Simulation summary

With r2SCAN+rVV10, we obtain for Cu2S (P43212) a total magnetic moment per atom of 0.0 μB/atom.
With DFT (r2SCAN), we obtain for ZrTi3CrMn3Fe4 (Pm) a total magnetic moment per atom of 0.9 μB/atom.